Calculated properties

r2SCAN predicts that SrNiRhSn₂ (P4/nmm, #129) has a permittivity at 633 nm (ε1) of -5.9 and a permittivity at 633 nm (ε2) of 13.

r2SCAN predicts that Ti3RhN (Cmcm) has a permittivity at 633 nm (ε1) of 2.0 and a permittivity at 633 nm (ε2) of 25.

r2SCAN gives Sc₂GaSn (P2₁/m, #11) a permittivity at 633 nm (ε1) of 4.3 and a permittivity at 633 nm (ε2) of 16.

r²SCAN+rVV10 gives YScIn₂Te₄ (P2/m, #10) a permittivity at 633 nm (ε1) of 18 and a permittivity at 633 nm (ε2) of 5.2.

r2SCAN predicts that Y₃IrGa₃ (C2/m, #12) has a permittivity at 633 nm (ε1) of 1.3 and a permittivity at 633 nm (ε2) of 14.

r2SCAN predicts that ScIr₇ (Fm3̄m, #225) has a permittivity at 633 nm (ε1) of -16 and a permittivity at 633 nm (ε2) of 31.

r2SCAN gives Ag₂SeS (Cm, #8) a permittivity at 633 nm (ε1) of -7.7 and a permittivity at 633 nm (ε2) of 11.

r2SCAN gives V₄AuZnC₂ (P6̄m2, #187) a permittivity at 633 nm (ε1) of 5.0 and a permittivity at 633 nm (ε2) of 29.

r2SCAN gives Ba₃Rh₂Ga₄ (C2/m, #12) a permittivity at 633 nm (ε1) of -1.3 and a permittivity at 633 nm (ε2) of 14.

r2SCAN predicts that BaAgZn (P6̄m2, #187) has a permittivity at 633 nm (ε1) of -12 and a permittivity at 633 nm (ε2) of 10.

r2SCAN predicts that MgCuAl (Fmmm, #69) has a permittivity at 633 nm (ε1) of -15 and a permittivity at 633 nm (ε2) of 30.

r2SCAN gives Pd3PtAg4 (Immm) a permittivity at 633 nm (ε1) of -8.6 and a permittivity at 633 nm (ε2) of 14.